Calculated properties

Compound  Symmetry  Functional  E_form [eV per atom]
KY2Au4  I4/mmm  r²SCAN  -0.7
K2 Ni2 O7 Si2  P-31m  r2SCAN+U  -2.3
Al2 Ir1 Zn1  P4/mmm  r2SCAN+rVV10  -0.4
Al3 B1 N4  Pc  r²SCAN  -1.3
Hg2 Ir1 Na3 Sn3  P-62m  r²SCAN  -0.3
In4AlAs5  C2  HSE06  -0.4
Ag13 Ga7 I1 In7 O28  P3  r2SCANh  -1.3
Al2 Ni4 O25 Ti9  P21/m  r2SCAN+U  -2.9
Nb1 S3 Ta1  Cmc21  r²SCAN  -1.3
Pt3Ge2  Pnma  r²SCAN  -0.4
As1 Fe1 O48 Si22  P1  r²SCAN  -2.9
Ni12GaB5  Immm  r²SCAN  -0.3
Pd1 Pt17 S36  P2/m  r2SCAN+rVV10  -0.4
TiSi5O12  C2  r²SCAN  -3.0
Tl3Zr6N4  P-6m2  r²SCAN  -1.2
Bi1 Cs1 Mg1  P63/mmc  r²SCAN  -0.5
Mg1 Se5 Zn4  Imm2  HSEsol  -0.9
B2 Cs1 Ir2  I4/mmm  r²SCAN  -0.3
Na1 O2 Ta1  P63/mmc  r²SCAN  -2.4
Ba1 Cs2 O8 Rb2 Sr1 Th2  P2  r²SCAN  -2.8
B6 Ca1 O10  P213  r²SCAN  -2.7
Mg2VO3  Immm  HSE06  -2.7
Al1 N40 Ti36  P4  r²SCAN  -1.9
Al2GeTe2  P21/m  r2SCAN+rVV10  -0.4
Cs3Ta2As4O12Cl  P21/m  r²SCAN  -2.1
Ir1 La4 Ni3  Pmm2  r²SCAN  -0.4
Fe1 O5 Re1  P4/n  r2SCAN+U+rVV10  -1.7
Ge1 Mg24 O32 Zn7  Pm-3m  r²SCAN  -2.6
Ca4 F1 N2  R-3m  r²SCAN  -1.7
C1 Ti2  P-3m1  r²SCAN  -0.7
Ir4 Si4 Zr3  Immm  LDA  -1.0
Ge1 K1 Te2  P-421c  GGA-PBEsol  -0.4